Calculated properties

compound; space group; system; theory; remark; work function φ [eV]
W5Mo2; C2/m; (001) surface, 15.8 Å film; DFT-PBE; -; 3.90
Sb2Se3; -; mercury on the antimony site in a sheet, 1 of 14 replaced; DFT-PBEsol; doubtful; 5.39
MoAl12(001); No. 204; film 3.8 angstroms in thickness; DFT-PBE; -; 4.17
Hf4AgCu; C2/m; (100) surface, 22.7 Å film; DFT (LDA); -; 3.56